Al8N2P4SbAs (Amm2) by r2SCAN-L → near-Fermi-level density of states (DOS, window half-width ≈ 0.4 eV) 0.047 states/eV per atom